DFT results

ReI3 (rhenium triiodide) in P21/m, monoclinic, tungsten replacing rhenium (7-fold site), 1 out of 6 by LC-ωPBE → net spin magnetisation per cell 1 μ_B
Pt4Rh4Ru, (100) film, thickness ≈ 8 Å, indices referred to the ordered cell by PBEsol → calculated band gap 0.00 eV
WTiO4, (110) film, about 7 Å thick ({100} on the underlying tetragonal axes), with Te for the outermost O by PBEsol → average distance from each atom to its closest neighbor 2.060 Å, vertical distance between the top and bottom atoms 8.983 Å, nearest-neighbour distance from a substitution site to the rest of the slab 2.607 Å
Sc2MnNiO6 in P21/c, (010) surface, 5.3 Å film by PET-OMat-S (machine-learned potential) (remark: not the ground state) → surface energy σ 1.42 J/m²